Calculated properties

formula	symmetry	case	method	result
β-TiFeH	Pmma	(101) surface, ending in half a plane of H over Fe	DFT-r2SCAN	shift of the outer H atoms toward the vacuum, relative to the slab midplane -0.15 angstrom
(01-12) dolomite-type MgSn(BO<sub>3</sub>)<sub>2</sub> surface	-	terminated by a half layer of O over a half layer of B<sub>2</sub>O<sub>2</sub>, a half layer of O and MgSn	DFT-r2SCAN	shift of the outer O atoms toward the vacuum, relative to the slab midplane -1.82 angstrom
(100) NiPd<sub>3</sub>Si<sub>4</sub> surface	P2<sub>1</sub>/m, No. 11	terminated by a half layer of Pd over Si	DFT-r2SCAN	shift of the outer Pd atoms toward the vacuum, relative to the slab midplane -0.14 angstrom
(10-11) Ti<sub>6</sub>GaN surface	R-3, No. 148	terminated by a half layer of Ga over Ti	DFT-r2SCAN	shift of the outer Ga atoms toward the vacuum, relative to the slab midplane -0.27 angstrom
(001) B19 TiAu martensite surface	-	terminated by Au over Ti	DFT-r2SCAN	shift of the outer Au atoms toward the vacuum, relative to the slab midplane -0.11 angstrom
(-111) C<sub>7</sub>H<sub>9</sub>Cl<sub>4</sub>Hg<sub>2</sub>NO surface	P-1, No. 2	terminated by H over H and H	r²SCAN+rVV10	shift of the outer H atoms toward the vacuum, relative to the slab midplane -0.09 angstrom
(001) infinite-layer SrCuO<sub>2</sub> surface	P4/mmm, No. 123	terminated by a half layer of Sr over CuO<sub>2</sub>	DFT-r2SCAN	shift of the outer Sr atoms toward the vacuum, relative to the slab midplane -0.34 angstrom
Sc6Al2O	Fm-3m	(110) surface, ending in half a plane of Sc over Sc2Al2O	DFT-r2SCAN	shift of the outer Sc atoms toward the vacuum, relative to the slab midplane -0.10 angstrom
(001) Ba<sub>2</sub>CaF<sub>6</sub> surface	Immm, No. 71	terminated by Ba over 2 F	DFT-r2SCAN	shift of the outer Ba atoms toward the vacuum, relative to the slab midplane -0.11 angstrom
(100) PaP<sub>2</sub> surface	P4/nmm, No. 129	terminated by PaP<sub>2</sub> over PaP<sub>2</sub>	DFT-r2SCAN	shift of the outer Pa atoms toward the vacuum, relative to the slab midplane -0.25 angstrom; shift of the outer P atoms toward the vacuum, relative to the slab midplane 0.05 angstrom
(10-1) YTa<sub>3</sub>N<sub>6</sub> surface	P2<sub>1</sub>/m, No. 11	terminated by N over Ta	DFT-r2SCAN	shift of the outer N atoms toward the vacuum, relative to the slab midplane -0.27 angstrom
(101) LaNbO<sub>4</sub> surface	I4<sub>1</sub>/a, No. 88	terminated by LaO over O	DFT-r2SCAN	shift of the outer O atoms toward the vacuum, relative to the slab midplane 0.11 angstrom; shift of the outer La atoms toward the vacuum, relative to the slab midplane -0.23 angstrom
(110) Ba<sub>9</sub>In<sub>4</sub>N surface	I4/m, No. 87	terminated by Ba over In	DFT-r2SCAN	shift of the outer Ba atoms toward the vacuum, relative to the slab midplane -0.49 angstrom
RuP2O7	P-1	(011) surface, ending in half a plane of O over P, half a plane of O and 2 O	DFT-r2SCAN	shift of the outer O atoms toward the vacuum, relative to the slab midplane -0.51 angstrom
(001) CaF<sub>2</sub> surface	Pnma, No. 62	terminated by F over Ca	DFT-r2SCAN	shift of the outer F atoms toward the vacuum, relative to the slab midplane 0.03 angstrom
(100) Sn<sub>2</sub>OF<sub>5</sub> surface	C2/m, No. 12	terminated by F over F and F	DFT-r2SCAN	shift of the outer F atoms toward the vacuum, relative to the slab midplane 0.00 angstrom